First-principles data

With RPA@r2SCAN, we obtain for Rh3In (space group I4/mmm) an E_f of -0.22 eV atom⁻¹.

Calculations on InAlBP3 (space group No. 156) with MACE-MPA-0 (machine-learned potential) yield an E_f of -0.05 eV atom⁻¹.

With r2SCAN+D3(BJ), we obtain for C2H3AuClN (space group No. 11) an E_f of -0.11 eV atom⁻¹.

Calculations on Fe2Ni (space group No. 65) with MACE-MPA-0 (machine-learned potential) yield an E_f of 0.01 eV atom⁻¹.

Calculations on Ca3La3As2PS3 (space group Cm) with DFT-PBEsol yield an E_f of -1.80 eV atom⁻¹.

Calculations on Na2SrAsF (space group No. 123) with DFT (LDA) yield an E_f of -1.76 eV atom⁻¹.

With DFT-r2SCAN, we obtain for Ti2PtIrCu2Al2 (space group P-4m2) an E_f of -0.75 eV atom⁻¹.

With DFT-r2SCAN, we obtain for Hg5S2Se2Te (space group No. 160) an E_f of -0.21 eV atom⁻¹.

Calculations on MgIr3 (space group No. 44) with DFT-PBEsol yield an E_f of -0.22 eV atom⁻¹.

Calculations on LuH2Cl (space group R-3m) with HSE06+D3(BJ) yield an E_f of -1.38 eV atom⁻¹.

Calculations on K4PdPtH4 (space group No. 65) with DFT-HSE06 (remark: doubtful: it includes the strain energy of another functional's geometry) yield an E_f of -0.35 eV atom⁻¹.

With rev-vdW-DF2, we obtain for AuS2Br (space group No. 20) an E_f of -0.21 eV atom⁻¹.

Calculations on TaVTi4Ga2 (space group No. 139) with DFT-PBEsol yield an E_f of -0.26 eV atom⁻¹.

Calculations on Pb3Ge5 (space group No. 38) with DFT-r2SCAN yield an E_f of 0.22 eV atom⁻¹.

Calculations on BiInSb2Te6 (space group No. 44) with MS-B86bl (remark: doubtful: it includes the strain energy of another functional's geometry) yield an E_f of -0.08 eV atom⁻¹.

Calculations on MgTiAuAg (space group No. 216) with rVV10 yield an E_f of -0.28 eV atom⁻¹.

With DFT-PBEsol, we obtain for Cs2BaZn2Se4 (space group C2/m) an E_f of -1.19 eV atom⁻¹.

With r2SCAN+D4, we obtain for Cs2Au2Zn2Te3Se (space group No. 8) an E_f of -0.72 eV atom⁻¹.

With r2SCAN-L, we obtain for In3AlN3Sb (space group No. 8) an E_f of -0.12 eV atom⁻¹.

With DFT-PBEsol, we obtain for Ti2V2CN3 (space group No. 44) an E_f of -1.35 eV atom⁻¹.

Calculations on SnGe2C2 (space group Imm2) with DFT-HSE06 yield an E_f of 1.19 eV atom⁻¹.

With DFT (LDA), we obtain for Tl2CdGeS4 (space group No. 121) an E_f of -0.52 eV atom⁻¹.

Calculations on Hf4AlAsN2 (space group No. 187) with MS-B86bl yield an E_f of -1.13 eV atom⁻¹.

Calculations on Cd4SnSe5 (space group No. 139) with PET-OMat-S (machine-learned potential) yield an E_f of -0.47 eV atom⁻¹.